Calculated properties

Formula; Space group; Case; Method; Remark; Result
YAg2Zn2; I4/mmm; -1.2% biaxial strain in the (110) plane; PET-OMat-S (machine-learned potential); -; V/N 19.5 Å^3/atom
MgGeP₂O₈; C2/m; -; PET-OMAD-S (machine-learned potential); -; "modulus of rigidity (Hill average) 71.82 GPa; VRH-averaged elastic modulus E 171.2 GPa; νH 0.192; polycrystalline longitudinal sound velocity 7.078 km s⁻¹; transverse elastic wave velocity in the polycrystal 4.371 km s⁻¹; elastic Debye temperature θD 654.3 K"
Ga₅P₄Sb; I-4m2; -; MACE-MPA-0 (machine-learned potential); without LO-TO splitting; highest-frequency Γ mode without LO–TO splitting 348 1/cm
K2SrPb2Se4; C2/m; -; r2SCAN meta-GGA; -; calculated smallest direct gap 1.366 eV